Within DFT (r2SCAN), La2MgGa3Al4 (P-4m2) is found to have an interband contribution to ε2 at 0.5 eV of 75, an interband contribution to ε2 at 0.75 eV of 49, an interband contribution to ε2 at 1 eV of 35, an interband contribution to ε2 at 1.25 eV of 31, an interband contribution to ε2 at 1.5 eV of 29 and an interband contribution to ε2 at 2 eV of 23.
Ca₂LaNi₆Zn₉ (P6/mmm, no. 191) was studied in DFT (r2SCAN), where its Ca 3d projected DOS at the Fermi level (states/eV per Ca atom) equals 0.63, its La 5d projected DOS at the Fermi level (states/eV per La atom) equals 0.89, its La 4f projected DOS at the Fermi level (states/eV per La atom) equals 0.11, its Ni 3d projected DOS at the Fermi level (states/eV per Ni atom) equals 0.69 and its Zn 3d projected DOS at the Fermi level (states/eV per Zn atom) equals 0.014.